{"formula": "β-phase Si3N4(0001) with mixed surface termination, 6.0 NH2 plus 6.0 NH per nm²", "case": "etch step (*N)Si(OH)3 + HCOOH(g) → *NH + Si(OCHO)(OH)3(g) (HCOOH breaking the last Si-N back bond; once the site has reacted with 2 H2O), A = 1.50 nm² per surface cell", "xc": "ωB97M-V//r²SCAN+rVV10", "remark": "r2SCAN+rVV10 missed its lab check on barriers", "energy barrier from the adsorbed state [eV]": 1.59, "transition state energy with respect to the separated reactants [eV]": 0.77, "transition-state energy relative to the adsorbed products [eV]": 1.92}